Computed values

At the WC level, SrLa₂SnO₆ (space group R3̄) shows a mean atomic volume of 15.7 Å³/atom.
At the r2SCAN meta-GGA level, ZrV₂N (space group Cmmm) shows an enthalpy of formation of -0.85 eV per atom.
According to r2SCAN meta-GGA, Cr5B3 (space group I4/mcm) (+2.25% shear strain between [001] and [100]) has a mean nearest-neighbor separation of 2.070 Å, a minimum distance from Cr to its nearest neighbors of 2.128 Å and a d_max from Cr to its first coordination shell of 2.273 Å.
At the r2SCAN meta-GGA level, Sr2Rh2GeSi (space group P4mm) shows a reflectance (589 nm) of 45.53 %, an index of refraction at 589 nm of 2.037, an extinction coefficient κ (λ = 589 nm) of 2.395, an index of refraction at 193 nm of 1.410 and an extinction coefficient κ (λ = 193 nm) of 1.281.
At the DFT (PBEsol) level, Cs₂Hg₂Te₃ (space group C2/m) shows a mean atomic volume of 41.3 Å³/atom.
According to DFT (PBEsol), Au₂Pb₃ (space group P6₃/mmc) has a density ρ of 12.81 g/cm3, a mean nearest-neighbor separation of 2.900 Å, a cell length a of 4.733 Å, a lattice parameter c of 13.57 Å and a first-shell ⟨d⟩ at the Pb site of 2.989 Å.
At the MN12-SX level, Ge₂S₃H₂ (space group R3̄) (under biaxial strain of +1.5% in the (0001) plane, other dimensions fixed) shows a computed band gap of 3.25 eV.
At the DFT (PBEsol) level, Pb₅Si₄C₃ (space group Pm) (at a pressure of 0.5 GPa) shows a density of states within about 0.4 eV of the Fermi energy of 0.276 states/eV per atom.